First-principles data

DFT-r2SCAN run on In3Ni8Y in R3m, rhombohedral finished: reflectance (450 nm) = 46 %, reflectance (550 nm) = 55 %, reflectance (633 nm) = 64 %, reflectance (650 nm) = 65 %